Simulation summary

r²SCAN run on CaPd9Sb2 (space group P4/mmm, tetragonal) finished: Ca 3d projected DOS at the Fermi level (states/eV per Ca atom) = 0.085, Pd 4d projected DOS at the Fermi level (states/eV per Pd atom) = 0.20, Sb 5s projected DOS at the Fermi level (states/eV per Sb atom) = 0.041, Sb 5p projected DOS at the Fermi level (states/eV per Sb atom) = 0.38